Computed values

PBE0@PBE gives a sheet of MoS2 (+1% uniaxial strain along a shortest lattice vector) an electron affinity (EA) of 3.69 eV.
DFT (PBE) predicts that a two-dimensional structure of Ag1 Cl6 Nb1 has an electron affinity (EA) of 5.27 eV.
HSE06@PBE predicts that a two-dimensional structure of ordered WSe1.5S0.5 (+3% uniaxial strain along a shortest lattice vector, other dimensions held) has an electron affinity (EA) of 3.54 eV.
rSCAN predicts that a two-dimensional structure of Cl2 Ni1 O2 Sn1 (+1.5% uniaxial strain along a shortest lattice vector, other dimensions held) (remark: doubtful) has an electron affinity (EA) of 4.32 eV.
HSE06@PBE predicts that a two-dimensional structure of Ga6 S1 Se2 Te3 (+3% biaxial strain in its plane) (remark: doubtful) has an electron affinity (EA) of 4.19 eV.
HSE06@PBE predicts that a two-dimensional structure of Pb1 S1 Se1 Sn1 (+0.75% biaxial strain in its plane) (remark: doubtful) has an electron affinity (EA) of 2.63 eV.
DFT (PBE) predicts that a sheet of As2Te3 has an electron affinity (EA) of 3.67 eV.
r2SCAN meta-GGA gives a two-dimensional structure of Ge1 S1 Se1 (on the lattice of SnSSe) (remark: doubtful) an electron affinity (EA) of 6.24 eV.
DFT (PBEsol) predicts that a sheet of Bi5SbS9 has an electron affinity (EA) of 5.28 eV.
DFT-LDA gives a two-dimensional structure of ordered GeS0.5Se0.5 an electron affinity (EA) of 3.58 eV.
DFT (PBEsol) gives a sheet of TiSnS4 (+1.5% uniaxial strain along a shortest lattice vector) an electron affinity (EA) of 6.39 eV.
revPBE predicts that a two-dimensional structure of Cl1 N1 Zr1 has an electron affinity (EA) of 4.51 eV.
DFT (PBE) predicts that a two-dimensional structure of As2 O3 has an electron affinity (EA) of 2.30 eV.
RPBE gives a two-dimensional structure of Hf1 Se1 Te1 (+1.5% biaxial strain in its plane) an electron affinity (EA) of 4.57 eV.
r2SCAN meta-GGA predicts that a two-dimensional structure of Bi1 Sb1 Sc2 Se4 Te2 (+1% biaxial strain in its plane) (remark: doubtful) has an electron affinity (EA) of 3.23 eV.
WC predicts that a sheet of CrPCl (+1% uniaxial strain in its plane, at right angles to a shortest lattice vector) (remark: doubtful) has an electron affinity (EA) of 5.40 eV.
PBE+D3(BJ) gives a sheet of GaSe (on the lattice of GaTe) an electron affinity (EA) of 4.41 eV.
HSEsol predicts that a two-dimensional structure of ordered Zr0.5Ti0.5SnS4 has an electron affinity (EA) of 5.57 eV.
rSCAN predicts that a two-dimensional structure of Br6 Pb1 Zr1 (+1.5% biaxial strain in its plane) has an electron affinity (EA) of 4.32 eV.
DFT (PBE) predicts that a sheet of InSbTe2Se (remark: doubtful) has an electron affinity (EA) of 5.09 eV.
HSE06@PBE gives a two-dimensional structure of Bi3 Sb1 Te6 an electron affinity (EA) of 4.13 eV.
DFT (PBEsol) gives a sheet of P an electron affinity (EA) of 4.31 eV.
HSE06 hybrid DFT gives a sheet of Sb2Te3 (+3% biaxial strain in its plane) an electron affinity (EA) of 4.65 eV.
HSE06 hybrid DFT predicts that a two-dimensional structure of ordered GaSe0.5S0.5 (remark: doubtful) has an electron affinity (EA) of 3.53 eV.